Computed values

[r2SCAN on HSE06 geometries] bixbyite indium(III) oxide in Ia-3, Cu dopant on an In site, charge 0, spin 1, on the In site with 6 O at a mean 2.18 Å, about S6 symmetry, nucleus: In with 6 O at 2.13 to 2.24 Å, 3.81 Å from the atom with the most spin, mean of 6 alike (remark: the isotropic part lacks core polarization): isotropic part of the ¹¹⁵In hyperfine interaction = -13.4 MHz, anisotropic ¹¹⁵In hyperfine interaction constant b (A∥ = a + 2b) = 1.30 MHz
[PBEsol on HSE06 geometries] InGaZnO4 in P2/m, Al on Ga's site next to interstitial O, Ga and Zn ordered in rows, charge +1, spin 1/2, about Cs symmetry, nucleus: In with 6 O at 2.16 to 2.24 Å, 4.62 Å from the atom with the most spin (remark: the isotropic part lacks core polarization): isotropic part of the ¹¹⁵In hyperfine interaction = -21.0 MHz, anisotropic ¹¹⁵In hyperfine interaction constant b (A∥ = a + 2b) = 0.00 MHz